DFT results

## orthorhombic HfCoSi (space group Cmcm, No. 63)
r²SCAN results
ΔEf: -0.76 eV per atom

## tetragonal Ag5Zn2Sn (space group I4/mmm, No. 139)
r²SCAN results
ΔEf: 0.07 eV per atom

## rhombohedral CeCr3(BO3)4 (space group R32, No. 155)
r2SCAN+U results
ΔEf: -2.76 eV per atom

## hexagonal MgZnSn (space group P6_3mc, No. 186)
r²SCAN results
ΔEf: -0.08 eV per atom

## orthorhombic Y3ScCSb2 (space group Immm, No. 71)
r²SCAN results
ΔEf: -1.02 eV per atom

## orthorhombic ordered Cs0.75Li0.25Sn (space group Cmcm, No. 63)
r²SCAN results
ΔEf: -0.42 eV per atom

## rhombohedral Mg4Pt3Au (space group R-3m, No. 166)
r²SCAN results
ΔEf: -0.80 eV per atom

## orthorhombic YZrSi2 (space group Amm2, No. 38)
r²SCAN results
ΔEf: -0.87 eV per atom

## HfCo4Ga (space group F-43m)
r²SCAN results
ΔEf: -0.20 eV per atom

## Ca2Cu(Te2O4F2)(TeO3)2 (space group P-1)
r2SCAN+U results
ΔEf: -1.87 eV per atom

## rhombohedral Rb3Pm3ZrS8 (space group R-3m, No. 166)
r2SCAN+rVV10 results
ΔEf: -2.07 eV per atom

## graftonite-type trimanganese bis(orthophosphate)
r2SCAN+U results
ΔEf: -2.43 eV per atom
observed: Mn3(PO4)2 (phase not stated): formation enthalpy -3066 kJ/mol, or -2.444 eV/atom (298 K)

## tetragonal CaYSbO (space group P4/nmm, No. 129)
r²SCAN results
ΔEf: -2.30 eV per atom

## CsCdPuCl6 (space group Imma)
r2SCAN+U results
ΔEf: -2.01 eV per atom

## triclinic Ta2Se3S6 (space group P-1, No. 2)
r2SCAN+rVV10 results
ΔEf: -0.61 eV per atom

## Na3Sc2TcO6 (space group C2/m)
r²SCAN results
ΔEf: -2.57 eV per atom

## orthorhombic CoGa2Al6 (space group Immm, No. 71)
r²SCAN results
ΔEf: -0.16 eV per atom

## orthorhombic Mg2NiRuAs2 (space group Ibam, No. 72)
r²SCAN results
ΔEf: -0.46 eV per atom

## ZrNbFe2 (space group Fm-3m)
r²SCAN results
ΔEf: 0.03 eV per atom

## K3Mg2SbO6 (space group C2/m)
r²SCAN results
ΔEf: -2.13 eV per atom

## monoclinic YZn3Ga2 (space group C2/m, No. 12)
r²SCAN results
ΔEf: -0.38 eV per atom

## ScCu2Al (space group Fm-3m)
r²SCAN results
ΔEf: -0.43 eV per atom

## Na3Bi3US8 (space group R-3m)
r2SCAN+rVV10 results
ΔEf: -1.05 eV per atom

## ScAgSi (space group Pnma)
r²SCAN results
ΔEf: -0.55 eV per atom

## α-Na3Sc2(PO4)3
r²SCAN results
ΔEf: -2.88 eV per atom

## orthorhombic Rb2MnCrS4 (space group Fddd, No. 70)
r2SCAN+rVV10 results
ΔEf: -1.18 eV per atom

## trigonal FeCo5 (space group P-3m1, No. 164)
r²SCAN results
ΔEf: -0.07 eV per atom

## rhombohedral LaPd4CuGa2 (space group R-3m, No. 166)
r²SCAN results
ΔEf: -0.66 eV per atom

## orthorhombic ordered NbW1.5Mo0.5 (space group Cmmm, No. 65)
r²SCAN results
ΔEf: -0.05 eV per atom

## orthorhombic YCuGa2 (space group Cmcm, No. 63)
r²SCAN results
ΔEf: -0.56 eV per atom

## hexagonal Y6PtIn2 (space group P-62m, No. 189)
r²SCAN results
ΔEf: -0.67 eV per atom

## monoclinic Tl2B2Se7 (space group C2/c, No. 15)
r2SCAN+rVV10 results
ΔEf: -0.27 eV per atom